Simulation summary

* Na$_4$SSe (P4/mmm, no. 123): optB88-vdW (remark: doubtful: it includes the strain energy of another functional's geometry) ΔE$_{mix}$ vs. Fm$\bar{3}$m Na$_2$S and Fm$\bar{3}$m Na$_2$Se 1.565 meV atom⁻¹